Calculated properties

With r²SCAN, we obtain for NaLiMgSn [F-43m] a nearest neighbours (Li–Sn) of 3.03 Å, a nearest neighbours (Na–Li) of 3.03 Å and a nearest neighbours (Na–Mg) of 3.03 Å. Calculations on Mn₂Si₂Th [I4/mmm, no. 139] with r²SCAN yield a states at Fermi level with spin-orbit coupling of 0.36 per eV per atom. Calculations on Gd3ONSe2 [C2/m] with r²SCAN yield a bulk over shear modulus of 1.76, a longitudinal sound speed of 4.24 km/s, a transverse sound speed of 2.41 km/s, a mean sound speed of 2.68 km/s, a Debye temperature of 287 K and a minimum lattice thermal conductivity of 0.65 W/(m K). Calculations on Pd₂Pt₂Sn [C2/m, no. 12] with r²SCAN yield a calculated band gap of 0.00 eV. Calculations on Ba₂Cu₂Te₅U [C2/m, no. 12] with r2SCAN+rVV10 yield a volume of 31.1 Å³ per atom. With r2SCAN+rVV10, we obtain for C₂H₈Cl₂CuN₄ [C2/c, no. 15] a field gradient Vzz (Cu) of -9.05 ×10²¹ V/m², a field gradient's asymmetry (Cu) of 0.03, a quadrupole coupling size (Cu) of 48.1 MHz and a highest NQR line (Cu) of 24.1 MHz. With r2SCAN+rVV10, we obtain for tantalum(IV) sulfide [R3̄m, no. 166] a mean Bader charge (Ta) of 1.97 e and a mean Bader charge (S) of -0.98 e. With r2SCAN shifted to the HSE06 gap, we obtain for Na2LiMgH5 [Cmc21] a refractive index at 589 nm (along a) of 1.80, a refractive index at 589 nm (along b) of 1.79 and a refractive index at 589 nm (along c) of 1.81.